Computed values

According to r2SCAN+rVV10, an MFM capacitor of o-phase (Pca21) Hf₀.₅Zr₀.₅O₂ (001) with its HfN(001) top and bottom electrodes shorted (8 cation planes thick, ordered alloy, rock-salt HfN strained to fit the film, abrupt single-domain model, polarization counted from cubic fluorite, at the interface that the polarization points away from) (remark: not checked against measurements; the film became distorted at an interface; the film reconstructed here) has an area density of Hf···Hf contacts spanning the film–electrode interface of 15.1 per nm², a minimum separation between Hf atoms of the film and Hf atoms of the electrode of 3.38 Å and a mean contact length d_mean between the film's hafnium and the electrode's hafnium of 3.64 Å.